Calculated properties

Formula, Symmetry, System, Theory, Bulk modulus K [GPa]
TiSb, P213, -, HSE06 hybrid DFT, 119
Cs4TaV3N8, P-4m2, -, MACE-MPA-0 (machine-learned potential), 107
MnFe3Ni12, P4/mmm, -, DFT (PBEsol), 221
Cu2Au9Fe, P4/mmm, -, PET-OMat-S (machine-learned potential), 137
LuI3O9, P21/c, -, CHGNet 0.3.0 (machine-learned potential), 16
Cs2Ru4As3P, Amm2, -, SevenNet-l3i5 (machine-learned potential), 45
SnP2, Pa-3, -, DFT (PBEsol), 76
ZrB, Pnma, -, PET-OMat-S (machine-learned potential), 162
MgCdS2, P-3m1, -, MACE-MPA-0 (machine-learned potential), 75
FeK2O4, Cmcm, -, PET-OMat-S (machine-learned potential), 26
TiMoS2Te2, P-6m2, -, r2SCAN+rVV10, 41
Y6C2N, C2/m, -, SevenNet-l3i5 (machine-learned potential), 73
ZrGd3O, P-4m2, -, DFT (PBEsol), 79
Al2BaGeO6, R-3, -, MACE-MPA-0+D3(BJ) (machine-learned potential), 120
Co3MoSi2, P4/mmm, constrained to the MoRu3Si2 lattice, SevenNet-l3i5 (machine-learned potential), 62
BiCuAg, I4/mmm, -, DFT-LDA, 91
FeSi5, I4/mcm, -, PET-OMat-S (machine-learned potential), 124
AuYSi, P63/mmc, constrained to the YCuSi lattice, DFT (PBEsol), 169
PtFe7, Pmmm, constrained to the Fe7Ni lattice, PET-OMat-S (machine-learned potential), 24
PbGaPt10, Pmmm, -, DFT (PBEsol), 239
ZrPd2O6, P-31m, -, HSE06 hybrid DFT, 227
Cu2Ta, I4/mmm, -, HSE06 hybrid DFT, 157
Al2AgNi, Fm-3m, -, GAM, 125
Au9CuAg2, C2/m, -, DFT (PBEsol), 163
C4H7N3Te2, P21/c, -, rVV10, 10
CrTi3Te6, R-3, -, DFT (PBEsol), 54
CrMo8, I4/mmm, -, MACE-MPA-0 (machine-learned potential), 300
AlInB2N4, I-42m, -, HSE06 hybrid DFT, 253
Ni3CdO4, Pm-3n, -, CHGNet 0.3.0 (machine-learned potential), 97
Hf2PtNiSi2, R3m, on the lattice of Ti2PtNiSi2, PET-OMat-S (machine-learned potential), 242
HgBe3Se4, P-43m, -, GFN1-xTB (tight binding), 74
SnCu4Mg3, I4/mmm, constrained to the Mg3Cu4Al lattice, HSE06 hybrid DFT, 99